Calculated properties

Within r2SCAN ΔSCF on r2SCAN+rVV10 geometries, a surface W atom (bonded to 10 W, and to In of the adsorbate; level with the adsorbate-free surface's top heavy atom; one of 3 alike) beside reacted InCl3 (split into In (on W) and 3 × Cl (on W)) on uncovered (110) face of tungsten (surface coverage 0.88 nm⁻²) (remark: its lab check passed, but had no case like this; other products may be lower) is found to have a BE(W 4f7/2) relative to the Fermi edge with single-line experimental calibration of 31.00 eV, a ΔBE(W 4f7/2) vs. the substrate peak of -0.39 eV, an initial-state part of BE(W 4f7/2) − BE(substrate W 4f7/2) of -0.27 eV and a core-hole screening contribution to the W 4f7/2 BE shift relative to the substrate signal of -0.12 eV.